With optB88-vdW on rev-vdW-DF2 geometries, we obtain for an ordered monolayer of the carboxylic acid C5H10O2 (R-COOH → RCOO* + ½ H2, R = butyl) on bare Rh(111) (4.02 molecules per nm², 1 per cell) (remark: not checked against measurements; noisy by about 0.05 eV) a WF of the uncoated surface of 5.46 eV.